Computed values

Task: estimate the transition-state theory on optB88-vdW//r2SCAN+rVV10 result for bis(diethylamino)silane adsorbed on clean W(110) surface (1.13 nm² supercell, gas pressure 10 Pa) (remark: not checked against measurements; crowded by its periodic images).
Answer: log10 of the equilibrium fractional coverage by the intact molecule at 250 °C, ignoring reactions 0.0

Task: estimate the transition-state theory on optB88-vdW//r2SCAN+rVV10 result for H2O adsorbed on a full inhibitor layer of (dimethylamino)trimethylsilane (bound by SiMe3(NMe2) + H* → SiC3H9* + C2H7N; 0.7 per nm²) on methyl-terminated amorphous SiO<sub>2</sub> with residual OH (2.8 Si-CH<sub>3</sub> and 1.4 OH per nm²), a model of SiOCH (1.45 nm² supercell, gas pressure 10 Pa) (remark: r2SCAN+rVV10 missed its lab check on layers' densities and losses; one patch of a glass that a learned potential made; the slab may have a lower form).
Answer: log10 of the equilibrium fractional coverage by the intact molecule at 250 °C, ignoring reactions -7.5